First-principles data

Th3P4-type Hf3N4, +3% [110] uniaxial strain by LDA+SOC → computed direct gap Eg,dir 0.787 eV [experiment: unstrained Hf3N4 (cubic (c-Hf3N4), I-43d): band gap = 1.8 eV]
BaCu2O2 (I41/amd) by HSE → computed direct gap Eg,dir 2.675 eV